Calculated properties

Crystal; Symmetry; System; Functional; Result; experiment
SiH; P-3m1; ultrathin sheet, 2 monolayers; r2SCAN+D3(BJ); thickness between the outermost atoms 8.662 Å; -
corundum-type Ti2O3; R-3c; -; DFT-PBEsol; "unit cell dimension a 5.043 Å; c-axis length 13.88 Å; crystallographic density Dx 4.683 g cm⁻³; mean nearest-neighbor separation 2.000 Å; minimum interatomic distance 2.000 Å"; a = 5.149, c = 13.642 Å (corundum, 298 K), density 4.6 g/cm³ (trigonal)